Relaxed structures from a DFT study of a recoiling W atom in WSe2; 2H polytype, bonded to 6 Se, 150-atom cell at 0 K, at r2SCAN+rVV10's lattice, 65° from pointing at a bonded neighbour, on a line that passes 1.5 Å from the W atom 2.9 Å ahead

They can include metastable forms, forms that only their symmetry keeps from distorting, and reference structures, such as a clean host or a free molecule. Many lattices were held, and may come from another functional. Learned potentials proposed many of the starting structures, and made any amorphous part.

A supercell after a recoil (100 Se and 50 W atoms), relaxed in r2SCAN:
150
Lattice="6.6108 5.7251 -13.1797 1.6527 8.5876 13.1797 16.5269 0 0" pbc="T T T"
Se 11.908 6.62 -11.756
Se 8.303 6.622 -11.681
Se 15.041 6.732 -11.581
Se 18.295 6.738 -11.566
Se 21.583 6.726 -11.575
W 10.096 7.156 -10.192
W 11.776 4.744 -9.99
W 8.366 4.778 -9.963
W 15.007 4.808 -9.931
W 18.3 4.832 -9.904
W 21.589 4.851 -9.909
W 13.366 7.643 -9.926
W 16.643 7.688 -9.899
W 19.96 7.671 -9.911
Se 10.07 3.842 -8.313
Se 13.363 3.842 -8.264
Se 6.736 3.875 -8.263
Se 11.715 6.622 -8.321
Se 21.661 6.773 -8.326
Se 16.647 3.879 -8.248
Se 19.952 3.879 -8.237
Se 8.471 6.67 -8.211
Se 15.005 6.7 -8.247
Se 18.3 6.739 -8.238
Se 5.113 4.848 -4.968
Se 15.028 4.85 -4.959
Se 18.335 4.846 -4.965
Se 8.421 4.856 -4.955
Se 11.724 4.856 -4.951
Se 6.776 7.713 -4.951
Se 16.678 7.71 -4.953
Se 19.993 7.706 -4.97
Se 18.336 10.567 -4.961
Se 21.652 10.569 -4.957
Se 10.079 7.713 -4.915
Se 13.374 7.721 -4.928
Se 8.428 10.577 -4.916
Se 15.025 10.568 -4.926
Se 11.777 10.603 -4.831
W 3.461 3.893 -3.3
W 6.766 3.897 -3.297
W 10.071 3.892 -3.295
W 13.378 3.888 -3.296
W 16.683 3.893 -3.298
W 5.114 6.752 -3.3
W 8.418 6.752 -3.275
W 11.73 6.752 -3.265
W 15.029 6.75 -3.284
W 18.34 6.753 -3.299
W 6.765 9.616 -3.276
W 16.691 9.617 -3.284
W 19.994 9.613 -3.3
W 10.08 9.621 -3.244
W 13.404 9.607 -3.227
Se 3.46 1.998 -1.618
Se 6.779 1.997 -1.63
Se 10.077 1.982 -1.636
Se 13.373 1.98 -1.633
Se 16.674 1.991 -1.631
Se 5.108 4.846 -1.635
Se 8.417 4.838 -1.625
Se 11.725 4.83 -1.624
Se 15.032 4.837 -1.631
Se 18.335 4.846 -1.633
Se 6.756 7.703 -1.621
Se 10.069 7.699 -1.6
Se 13.386 7.685 -1.593
Se 16.689 7.702 -1.632
Se 19.994 7.707 -1.639
Se 8.409 10.575 -1.601
Se 11.734 10.576 -1.571
Se 15.061 10.576 -1.598
Se 18.35 10.572 -1.633
Se 21.634 10.574 -1.627
Se 18.304 6.992 1.425
Se 16.506 3.861 1.509
Se 16.637 9.686 1.537
Se 15.062 12.414 1.537
Se 10.004 3.866 1.609
Se 13.294 3.862 1.597
Se 8.344 6.717 1.614
Se 11.645 6.724 1.598
Se 14.936 6.78 1.572
Se 6.705 9.581 1.61
Se 10 9.571 1.598
Se 13.321 9.589 1.568
Se 19.969 9.648 1.6
Se 8.344 12.431 1.597
Se 11.696 12.393 1.569
Se 18.327 12.481 1.588
Se 21.601 12.462 1.614
Se 6.643 3.88 1.678
Se 5.036 6.665 1.68
Se 3.264 3.786 1.938
W 17.864 5.156 2.992
W 14.938 4.843 3.221
W 13.3 7.707 3.244
W 16.613 7.816 3.193
W 11.68 10.514 3.243
W 14.992 10.556 3.231
W 18.285 10.581 3.25
W 8.366 4.813 3.283
W 11.66 4.819 3.269
W 6.706 7.69 3.284
W 10.006 7.676 3.272
W 19.919 7.744 3.256
W 8.358 10.538 3.269
W 21.597 10.558 3.282
W 5.032 4.806 3.439
W 2.396 3.284 4.319
Se 10.03 3.868 4.949
Se 13.34 3.881 4.917
Se 8.361 6.727 4.948
Se 11.672 6.736 4.928
Se 14.98 6.788 4.87
Se 18.21 6.827 4.862
Se 6.72 9.602 4.95
Se 10.025 9.59 4.928
Se 13.334 9.598 4.912
Se 16.626 9.642 4.917
Se 19.924 9.634 4.934
Se 6.788 3.799 4.957
Se 16.632 3.998 4.975
Se 5.039 6.83 4.958
Se 3.921 4.163 5.764
Se 10.065 7.705 8.227
Se 13.382 7.705 8.213
Se 16.694 7.704 8.228
Se 5.115 10.563 8.232
Se 8.415 10.573 8.223
Se 11.724 10.575 8.213
Se 15.032 10.571 8.216
Se 18.34 10.565 8.226
Se 3.471 7.701 8.255
Se 6.761 7.708 8.257
W 1.809 6.761 9.915
W 8.425 6.756 9.91
W 11.73 6.753 9.88
W 15.033 6.754 9.884
W 3.461 9.618 9.902
W 6.772 9.625 9.904
W 10.075 9.622 9.882
W 13.378 9.616 9.876
W 16.68 9.616 9.886
W 5.119 6.784 9.955
Se 10.089 7.718 11.55
Se 13.379 7.712 11.543
Se 3.446 7.729 11.591
Se 6.788 7.729 11.584
Se 16.669 7.717 11.561
